Calculated properties

formula  space group  case  functional  remark  workfunction [eV]
(001) RhCo2 surface  Immm, #71  3.8 Å thin film  DFT-PBEsol  -  4.38
Bi2Sb2SeTe5  -  point defect Sn_Sb in a sheet, 1/4 substitution  r²SCAN+rVV10  doubtful  5.07
(100) PdNiGeSi surface  Pmn2_1, #31  10.0 Å thin film  DFT-PBEsol  -  4.66
Ta2WMo  Immm  (010) surface, 6.9 Å film  DFT-PBEsol  -  4.87